DFT results

| Compound | Symmetry | Method | Theoretical band gap [eV] |
|---|---|---|---|
| In₃Ga₃AsP₅ | Cm | PBE+D3(BJ) | 0.45 |